Q: What does rVV10 give for PbAt2 (P63mc, no. 186) (-1.2% uniaxial strain along [11-20])?
A: The strain energy is 0.359 meV atom⁻¹ and the σ (uniaxial, tension positive) is -0.205 GPa.

Q: What does PBEsol give for the cadmium zinc telluride CdZnTe2 (R3m, no. 160) (+6.75% shear strain between [1-100] and [0001])?
A: The strain energy is 6.725 meV atom⁻¹ and the σ_shear is 1.011 GPa.